DFT results

Calculations on the Nb-Mo-Ga compound Nb4MoGa (P4/mcc) with DFT-PBEsol yield a density of states within about 0.4 eV of the Fermi level of 1.089 states/eV per atom. As measured, Fe2B (I4/mcm) has a saturation moment per atom of 1.27 μB (extrapolated to 0 K). With hybrid DFT (HSE06), we obtain for the iron boride Fe2B (I4/mcm) (parallel spins) a net moment of 1.65 μB/atom.